Calculated properties

* rhombohedral AlInSe6Zn3 (space group R3), neutral Se monovacancy (V_Se) (next to 1 Al, 1 In and 1 Zn), 33-atom supercell: GW (G0W0@r2SCAN) calculated max. energy gap near EF 2.513 eV, calculated highest occupied to lowest unoccupied eigenvalue gap 2.513 eV
* Na4AgI5 (space group R-3m), neutral I vacancy (site 2 of 3), 30-atom cell: r2SCAN calculated max. energy gap near EF 2.155 eV, calculated highest occupied to lowest unoccupied eigenvalue gap 0.168 eV
* monoclinic BiSb2ScTe6 (space group Cm), neutral Sb monovacancy (V_Sb) (site 2 of 2), 30-atom supercell: HSE06+D3(BJ) calculated max. energy gap near EF 1.033 eV, calculated highest occupied to lowest unoccupied eigenvalue gap 0.000 eV
* monoclinic CaSnSr2Te4 (space group P2/m), Al on the Sn site (Al_Sn), 1 out of 4: r2SCAN calculated max. energy gap near EF 0.652 eV, calculated highest occupied to lowest unoccupied eigenvalue gap 0.373 eV
* MgCd2HgS4 (space group P3m1), neutral S-on-Hg antisite, 32-atom cell: ωB97X calculated max. energy gap near EF 6.407 eV, calculated highest occupied to lowest unoccupied eigenvalue gap 6.407 eV
* scheelite-type LuO4V, Se on the O site (Se_O), with 12.5% selenium: DD-RSH-CAM calculated max. energy gap near EF 3.525 eV, calculated highest occupied to lowest unoccupied eigenvalue gap 3.525 eV [expt.: undoped LuO4V (I41/amd): band gap 3.8 eV (single crystal)]
* monoclinic Al3AsInSb3 (space group Pm), Zn on the Al site (Zn_Al) (next to 1 As and 3 Sb), 1 out of 12: LMBJ calculated max. energy gap near EF 0.743 eV, calculated highest occupied to lowest unoccupied eigenvalue gap 0.000 eV
* monoclinic Al3As3In2P2 (space group C2), neutral P interstitial (P_i), 30-atom supercell: r2SCAN+D4 (remark: doubtful) calculated max. energy gap near EF 0.691 eV